Simulation summary

Sr8SnPbO12 (R-3) by DFT (PBEsol) → absorption edge at α = 10 μm⁻¹ 3.119 eV, 589 nm reflectivity 14.42 %, optical constant n at 589 nm 2.225, optical constant k at λ = 589 nm 0.000, optical constant n at 193 nm 2.311, optical constant k at λ = 193 nm 0.776